Calculated properties

## gas-phase reaction CoCp(CO) + Si(OH)3(Si(OH)3) → Co(Si(OH)3)2Cp(CO), second reactant: a molecular model of an oxygen vacancy, which is an Si-Si bond; surface modeled: silica
ωB97X-D3(BJ) results
Hirshfeld charge on the Co in the first reactant: 0.15 e
Si-Si distance (reacting bond in the second reactant): 2.32 Å
Si-Si Mayer bond order (reacting bond in the second reactant): 0.88
Hirshfeld charge on the Si at the reaction site in the second reactant: 0.42 e